Nb3SeI4Br3 (space group P3m1, no. 156); r2SCAN+rVV10; volume 29.1 Å³/atom
Pt3TiCa2Ge4 (space group P-4m2, no. 115); DFT (r2SCAN); volume 18.9 Å³/atom